Calculated properties

Hf4Zr3N7 (#12), neutral Hf vacancy (V_{Hf}) (site 2 of 2), periodic cell with 42 atoms by r²SCAN → average DOS within approximately ±0.4 eV of the Fermi level 0.270 states/eV per atom
SrAu2AgZn2 (P-3m1) by MS-B86bl → average DOS within approximately ±0.2 eV of the Fermi level 0.384 states/eV per atom
ordered V8Al0.5In0.5 (#12) by GAM → average DOS within approximately ±0.4 eV of the Fermi level 1.361 states/eV per atom, mixing energy relative to V8Al and V8In in the I4/mmm structure 4.471 meV/atom
Sc2AgGa2 (010) (#12), d_slab = 4.2 Å by PBEsol → calculated Eg 0.00 eV
FrRbMnF6 (F-43m) by HLE17 → maximum spin magnetic moment on a single atom 2.939 μB
Mg2Zn5FeSe4Te4 (#8), near configuration by PBEsol → cell spin magnetic moment 8 μB, maximum spin magnetic moment on a single atom 3.269 μB
Ba5Ga2Bi5 (#12) by PET-OMAD-S (machine-learned potential) → lowest optical-branch frequency at the BZ center (negative for an imaginary mode) 33.74 cm^-1
tetragonal lanthanum orthovanadate, substitutional Pd impurity at the vanadium site (Pd_{V}), on 1 of 6 sublattice sites by r²SCAN → substitutional energy 11.36 eV